DFT results

DFT-HSE06 predicts that Ca on Al's site next to Si on Al's site in wurtzite AlN in P63mc (charge +1, spin 1/2, about C1 symmetry, nucleus: N with 4 Al at 1.86 to 1.90 Å, 2.79 Å from the atom with the most spin) has an isotropic ¹⁴N hfcc of 3.66 MHz, a ¹⁴N dipolar HFCC A_dip (A∥ = A_iso + 2A_dip) of 3.18 MHz, a ¹⁴N quadrupole coupling constant e²qQ/h of 0.10 MHz, an asymmetry parameter η of 0.79, a ∫(ρ↑ − ρ↓) dV over the atom's Voronoi cell of 0.055 electrons and a s contribution to the site's PAW-sphere spin magnetisation of 0.002 electrons.
PBEsol (partly with r2SCAN force constants) + T-matrix and Boltzmann transport gives a Cr-for-Ga substitution in α-gallium(III) oxide (neutral, 3 unpaired electrons, averaged over directions) (remark: the same calculation in r2SCAN missed its lab check; leaves out scattering by the defect's spin or reorientation) a kL (300 K, defect conc. 1e17 cm⁻³) of 15.3 W m-1 K-1, a phonon thermal conductivity at 300 K and a defect density of 1 × 10¹⁸ cm⁻³ of 15.2 W m-1 K-1, a phonon thermal conductivity at 300 K and a defect density of 1 × 10¹⁹ cm⁻³ of 15.2 W m-1 K-1, a lattice contribution to the thermal conductivity at 300 K with 1 × 10²⁰ defects per cm³ of 14.9 W m-1 K-1 and a κph (T = 300 K, n_def = 1 × 10²¹ cm⁻³) of 13.0 W m-1 K-1.
r2SCAN+rVV10 gives an O atom (in C10H9Co2O4; bonded to C; O-C 1.14 Å; one of 2 alike) of reacted dicobalt hexacarbonyl tert-butylacetylene (split into C10H9Co2O4 (on Ir), 2 × CO (on Ir) and H (on Ir)) on bare Ir(111) surface (coverage 0.63 per nm²) (remark: other products may be lower) a height h above the top non-H atom of the adsorbate-free slab of 4.9 Å.
r2SCAN on r2SCAN+rVV10 geometries gives an S atom (bonded to H and C, and to Ti of the surface; donating an H bond to O) of intact adsorbed EtSH on chlorinated rutile TiO2(110), with 2.6 terminal Cl and 2.6 bridging Cl per nm² (coverage 0.87 per nm²) a Bader charge on S in the ground state of -0.03 e, a net Bader charge of the core-ionized sulfur atom, core-hole charge included of -0.09 e and an adsorbate's uptake of Bader electrons in response to core ionisation (overstates the charge transfer) of 0.25.